Computed values

Mn2AuC (P63/mmc), neutral C vacancy, 32-atom cell by HSE06 → DOS near E_F (about ±0.4 eV) 0.326 states/eV per atom, spin polarization near the Fermi level -29.56 %, cell spin magnetic moment 52.63 Bohr magnetons, largest local spin magnetic moment μ_spin 3.571 Bohr magnetons
Ti2N (dititanium nitride) (P-3m1, no. 164), neutral vacancy on the Ti sublattice, 27 atoms per supercell by r2SCAN → DOS near E_F (about ±0.4 eV) 0.729 states/eV per atom
TiTa5Pt2 (P-4m2), neutral Pt vacancy, 32-atom cell by r2SCAN → DOS near E_F (about ±0.4 eV) 0.763 states/eV per atom
NbRh5Si (niobium rhodium silicide) (P4/mmm, no. 123), substitutional Fe on the Rh site (11-fold site), substitution level 1/20 by r2SCAN → DOS near E_F (about ±0.4 eV) 0.656 states/eV per atom, spin polarization near the Fermi level 0.47 %, cell spin magnetic moment 3.289 Bohr magnetons, largest local spin magnetic moment μ_spin 3.088 Bohr magnetons
Ti-Nb-Zn-Sn compound TiNbZnSn (Pmmm, no. 47) by r2SCAN → DOS near E_F (about ±0.4 eV) 0.480 states/eV per atom
Ca2ZrSnP4 (calcium zirconium tin phosphide) (P2/m, no. 10) by HSE06 → DOS near E_F (about ±0.4 eV) 0.157 states/eV per atom
SrScAs (strontium scandium arsenide) (P4/nmm, no. 129), neutral Sc on the As site, 48 atoms per supercell by r2SCAN → DOS near E_F (about ±0.4 eV) 0.877 states/eV per atom
Sr3MgN (strontium magnesium nitride) (R-3m, no. 166) by PBEsol → DOS near E_F (about ±0.4 eV) 0.789 states/eV per atom